| Crystal | Case | Theory | Mean bond length from In to HS [Å] | Mean In–O(water) bond distance [Å] | Number of hydrogen bonds donated to outer-sphere water molecules | Number of HOH···solute hydrogen bonds from the outer waters |
|---|---|---|---|---|---|---|
| [In(HS)(H₂O)₅]²⁺ complex in water | octahedral, singlet; ligand, in any protonation state: sulfide | B3LYP-D4/C-PCM with 12 explicit outer waters | 2.498 | 2.245 | 10 | 4 |